Computed values

transition-state theory on HSE06-D3(BJ)//r²SCAN+rVV10 run on SiOCH, modeled as methylated amorphous SiO2 with 2.8 Si-CH3 and 1.4 OH per nm², reaction O-H* + Si3H8 → O-SiH2(SiH3)* + SiH4, surface cell area 1.45 nm², p = 10 Pa (remark: r2SCAN+rVV10 missed its lab check on sticking probabilities; one patch of a glass that a learned potential made; the slab may have a lower form; with estimated vibrations) finished: log10 k_fwd (k_fwd in s⁻¹, adsorbed reactant) at 250 °C = -4.7
transition-state theory on ωB97M-V//r²SCAN+rVV10 run on amorphous HfO2 film surface with an areal OH density of 6.7/nm², reaction [C4H4N]* + Hf(NMe2)4 → NMe2* + [C4H4N]Hf(NMe2)3 (Hf(NMe2)4 = tetrakis(dimethylamido)hafnium) at a full inhibitor layer of pyrrole (bound by pyrrole + OH* → C4H4N* + H2O; 3.3 per nm²), less one molecule per cell,, surface cell area 1.19 nm², p = 10 Pa (remark: not checked against measurements; from a constrained structure, not a true saddle; one patch of a glass that a learned potential made; the products lie above the transition state; with estimated vibrations) finished: log10 k_fwd (k_fwd in s⁻¹, adsorbed reactant) at 250 °C = 0.3
transition-state theory on optB88-vdW//r²SCAN+rVV10 run on clean TiN(100), reaction MoO2Cl2 → MoO2Cl2* (between the inhibitors) at a full inhibitor layer of butylamine (bound by BuNH2 → C4H10N* + ½ H2; 5.6 per nm²), surface cell area 1.78 nm², p = 10 Pa (remark: not checked against measurements; from a constrained structure, not a true saddle; the top may be a constrained point on the way into the layer; with estimated vibrations) finished: log10 k_fwd (k_fwd in s⁻¹, adsorbed reactant) at 400 °C = 7.5
transition-state theory on ωB97M-V//r²SCAN+rVV10 run on OH- and NH-terminated β-Si3N4(0001) (6.0 OH/nm², 6.0 NH/nm²), reaction O-[C4H12NSi]* + Hf(NMe2)4 → O-Hf(NMe2)3* + [C4H12NSi]NMe2 (Hf(NMe2)4 = tetrakis(dimethylamido)hafnium) at a full inhibitor layer of bis(dimethylamino)dimethylsilane (bound by SiMe2(NMe2)2 + H* → SiC4H12N* + C2H7N; 2.0 per nm²), surface cell area 1.50 nm², p = 10 Pa (remark: not checked against measurements; from a constrained structure, not a true saddle; the slab has a lower form; with estimated vibrations) finished: log10 k_fwd (k_fwd in s⁻¹, adsorbed reactant) at 250 °C = -17.4
transition-state theory on rev-vdW-DF2//r²SCAN+rVV10 run on clean C54-TiSi2(001), reaction Si(nPr)(OMe)3 → Si(nPr)(OMe)2* + OMe* (Si(nPr)(OMe)3 = trimethoxy(propyl)silane), surface cell area 1.57 nm², p = 10 Pa (remark: this method missed its lab check on sticking probabilities; a lower, reacted state exists; includes a rearrangement of the surface; the slab has a lower form) finished: log10 k_fwd (k_fwd in s⁻¹, adsorbed reactant) at 250 °C = 12.3, log₁₀ of the forward reaction rate per surface site (s⁻¹) at 250 °C, back reaction ignored = 4.3
transition-state theory on optB88-vdW//r²SCAN+rVV10 run on amorphous Al2O3 film surface with an areal OH density of 7.2/nm², reaction O-H* + MoO2Cl2 → O-MoO2Cl* + HCl at a full inhibitor layer of benzenethiol (bound by PhSH + OH* → C6H5S* + H2O; 2.7 per nm²), less one molecule per cell,, surface cell area 1.11 nm², p = 10 Pa (remark: not checked against measurements; one patch of a glass that a learned potential made; the slab has a lower form; with estimated vibrations) finished: log10 k_fwd (k_fwd in s⁻¹, adsorbed reactant) at 400 °C = 2.4
transition-state theory on HSE06-D3(BJ)//r²SCAN+rVV10 run on amorphous Ta2O5 film surface with an areal OH density of 4.7/nm², reaction O-H* + HfCp2Me2 → O-Hf(C5H5)Me2* + CpH (HfCp2Me2 = bis(cyclopentadienyl)dimethylhafnium), surface cell area 1.27 nm², p = 10 Pa (remark: r2SCAN+rVV10 missed its lab check on sticking probabilities; one patch of a glass that a learned potential made; the slab has a lower form; with estimated vibrations) finished: log10 k_fwd (k_fwd in s⁻¹, adsorbed reactant) at 250 °C = -1.4
transition-state theory on optB88-vdW//r²SCAN+rVV10 run on Cu (111), bare, reaction Hf(NMe2)4 → C8H23HfN4* + H* (by C-H scission; Hf(NMe2)4 = tetrakis(dimethylamido)hafnium) at a full inhibitor layer of benzenethiol (bound by PhSH → C6H5S* + ½ H2; 5.4 per nm²), less one molecule per cell,, surface cell area 1.48 nm², p = 10 Pa (remark: not checked against measurements; a higher saddle may lie on the way; a surface atom is drawn up, over an unknown barrier; an unconfirmed saddle; the inhibitors move aside, over an unknown barrier; with estimated vibrations) finished: log10 k_fwd (k_fwd in s⁻¹, adsorbed reactant) at 250 °C = -16.6
transition-state theory on optB88-vdW//r²SCAN+rVV10 run on Ru (0001), bare, reaction [C6H17N2Si]* + Ru(dmpd)2 → dmpd* + [C6H17N2Si]Ru(dmpd)* (Ru(dmpd)2 = bis(2,4-dimethylpentadienyl)ruthenium) at a full inhibitor layer of bis(dimethylamino)dimethylsilane (bound by SiMe2(NMe2)2 → SiC6H17N2* + ½ H2; 1.9 per nm²), surface cell area 1.57 nm², p = 10 Pa (remark: not checked against measurements; from a constrained structure, not a true saddle; with estimated vibrations) finished: log10 k_fwd (k_fwd in s⁻¹, adsorbed reactant) at 250 °C = -20.6
transition-state theory on optB88-vdW//r²SCAN+rVV10 run on amorphous TiO2 film surface with an areal OH density of 4.1/nm², reaction [C5H7O2]* + HfCl4 → Cl* + [C5H7O2]HfCl3* at a full inhibitor layer of acetylacetone (enol) (bound by Hacac + OH* → C5H7O2* + H2O; 2.0 per nm²), less one molecule per cell,, surface cell area 1.46 nm², p = 10 Pa (remark: not checked against measurements; from a constrained structure, not a true saddle; one patch of a glass that a learned potential made; with estimated vibrations) finished: log10 k_fwd (k_fwd in s⁻¹, adsorbed reactant) at 250 °C = 7.3
transition-state theory on rev-vdW-DF2//r²SCAN+rVV10 run on bare Mo(110), reaction Ru(EtCp)2 → Ru(EtCp)* + EtCp* (Ru(EtCp)2 = bis(ethylcyclopentadienyl)ruthenium) at a full inhibitor layer of ethanol (bound by EtOH → C2H5O* + ½ H2; 5.9 per nm²), less one molecule per cell,, 1.54 nm² cell, gas at 10 Pa (remark: not checked against measurements; a spectator ligand has slipped on or left its metal; from a constrained structure, not a true saddle; the reference layer relaxed to a lower form; the top may be a constrained point on the way into the layer; with estimated vibrations) finished: log10 k_fwd (k_fwd in s⁻¹, adsorbed reactant) at 250 °C = -8.1
transition-state theory on HSE06-D3(BJ)//r²SCAN+rVV10 run on m-ZrO2(-111) hydroxylated with 4.5 bridging OH nm⁻², reaction O-H* + Ru(PhEt)(Et-chd) → O-Ru(Et-chd)(PhEt·H)* (Ru(PhEt)(Et-chd) = (1-ethyl-1,4-cyclohexadiene)(ethylbenzene)ruthenium), surface cell area 1.33 nm², p = 10 Pa (remark: r2SCAN+rVV10 missed its lab check on sticking probabilities; a higher saddle may lie on the way; a lower path may exist; with estimated vibrations) finished: log10 k_fwd (k_fwd in s⁻¹, adsorbed reactant) at 250 °C = -8.9